{"formula": "Pd8SbP2", "sg": "C2/m", "case": "point defect Ag_Pd (site 3 of 3), 6.25% Ag substitution", "xc": "r2SCAN meta-GGA", "lattice constant a [Å]": 7.421, "lattice constant b [Å]": 10.85, "lattice constant c [Å]": 4.395, "mean distance from the doped site to its 2 nearest neighbours [Å]": 2.651, "change in volume per atom [%]": 1.131}